Compound & Case & Theory & Remark & Result \\
\hline
monoclinic gallia & chromium replacing gallium, q = +2, S = 1/2, 4-fold coordinated Ga site with a mean O–Ga distance of 1.84 Å, approximate Cs symmetry & r2SCAN on HSE06 geometries & - & integrated spin density summed over all Cr sites 0.98 electrons; integrated spin density summed over all Ga sites 0.03 electrons; integrated spin density summed over all O sites -0.01 electrons \\
monoclinic hafnium dioxide & chromium replacing hafnium, q = +2, S = 1, approximate C1 symmetry & DD-PBE0 on HSE06 geometries & a lower, rearranged state exists & integrated spin density summed over all Cr sites 1.15 electrons; integrated spin density summed over all Hf sites -0.01 electrons; integrated spin density summed over all O sites 0.86 electrons \\
diamond cubic elemental silicon & chromium at an interstitial site adjacent to a substitutional germanium impurity, q = +1, S = 5/2, approximately C_2v symmetry & r2SCAN on HSE06 geometries & - & integrated spin density summed over all Cr sites 3.76 electrons; integrated spin density summed over all Ge sites 0.05 electrons; integrated spin density summed over all Si sites 1.19 electrons \\